Simulation summary

N12 run on (100)-oriented Al2GaCu5 surface (I4/mmm, #139), 10.5 Å slab finished: density of electronic states g(E) within roughly 0.2 eV on either side of the Fermi level = 0.280 states/eV per atom
SevenNet-0 (machine-learned potential) run on (110)-oriented ZnNiY2 surface (P4/mmm, #123), 7.2 Å slab finished: E_surf = 0.85 J m⁻²
DFT (PBEsol) run on VPd4Cu3 (Pmma), Nb substituting for V, 1 in 4 (remark: doubtful) finished: density of electronic states g(E) within roughly 0.4 eV on either side of the Fermi level = 0.710 states/eV per atom, spin polarisation near the Fermi level = 4.63 %, total spin magnetic moment of the cell = 0.628 Bohr magnetons, max. atomic spin moment ms = 0.670 Bohr magnetons
DFT-LDA run on Ta2Nb5Rh (I4/mmm) finished: density of electronic states g(E) within roughly 0.4 eV on either side of the Fermi level = 0.852 states/eV per atom
HISS run on Zn3CdSe2Te2 (R3m, #160) finished: theoretical minimum vertical band gap = 1.813 eV, harmonic mean of the directional hole effective masses = 0.290 m_e
LAK run on TaCo2Al (Fm-3m) finished: magnetic moment per atom = 0.50 μB per atom; vs observed: saturation moment per atom 0.375 μB (L2_1)
DFT-LDA run on Ga2PBi (I-42d) (remark: doubtful: the k-points may have missed a band edge, or a crossing of bands) finished: theoretical energy gap between occupied and unoccupied states = 0.149 eV
r2SCAN meta-GGA run on Bi4Sb2S2Te7, point defect Cd_{Bi} (site 2 of 4) in a sheet, x_Cd = 12.5% (remark: doubtful) finished: E_vac − EF = 5.60 eV